Compound  Symmetry  Theory  Theoretical band-gap energy [eV]  experiment
tetragonal InSbO4 (indium antimonate)  #113  HSE06  2.63  -
CuAlSnSe4  I-4  an optimally tuned hybrid with spin-orbit coupling  1.83  CuAlSnSe4 (tetragonal): band gap 1.9 eV
tetragonal O5Ra3SeY2  #123  HSE06  3.53  -
PbFCl-type ClNpO  -  r²SCAN  1.34  -
tetragonal CaKP  #129  DD-r²SCANH  3.19  -
orthorhombic Al6Zr  #65  PBEsol  0.00  -
tetragonal BaI4Li2  #125  HSE06  4.98  -
B2SeS  R-3m  HSE06  2.65  -
trigonal B3N3Na2Se  #150  r²SCAN+rVV10  2.05  -
B4O5S  P1  DD-r²SCANH  7.50  -
hexagonal calcium hydride  -  r²SCAN  1.11  -
Li2Ca3S4  P63mc  r²SCAN  3.16  -